DFT results

Within vdW-DF2, γ′-trinickel aluminide (-1% uniaxial strain along [001]) is found to have a min. optical phonon freq. at Γ (imag. as negative) of 169.3 1/cm.

Within r²SCAN+rVV10, Rh<sub>2</sub>Zr (space group P6<sub>3</sub>/mmc, hexagonal) is found to have a near-Fermi-level density of states (DOS, window half-width ≈ 0.2 eV) of 0.518 states/eV per atom.